According to r2SCAN meta-GGA, tetragonal Ti$_{2}$Ir$_{2}$In (space group P4/mbm) has an absorption of a small sphere in water (400 to 700 nm) of 10 μm²/μm³ and an absorption of a small sphere in water (700 to 1350 nm) of 4.0 μm²/μm³.